Calculations on Ti2CaSr2O7 in I4mm (+1.5% biaxial strain in the (100) plane) with PET-MAD-S 1.6 (machine-learned potential) yield an average volume per atom of 12.9 A^3/atom. With GGA-PBEsol, we obtain for LiBO2 in P21/c (-1.5% uniaxial strain along [001]) a distance from lithium to the furthest atom in its first coordination sphere of 1.982 Å and an avg. transverse strain εT of 0.047 %. With GGA-PBEsol, we obtain for V4CN3 in Cmmm a density of states within about 0.2 eV of the Fermi energy of 0.716 states/eV per atom. With GGA-PBEsol, we obtain for Au4Zr3 in R-3 a formation energy per atom of -0.55 eV/atom.